hexagonal ThCd$_3$ [P6$_3$/mmc] by r2SCAN+SOC -> mean density of states in a window of roughly ±0.2 eV centred on E$_F$ 0.458 states/eV per atom
rhombohedral Hf$_4$C$_3$N [R$\bar{3}$m] by GGA-PBEsol -> mean density of states in a window of roughly ±0.4 eV centred on E$_F$ 0.155 states/eV per atom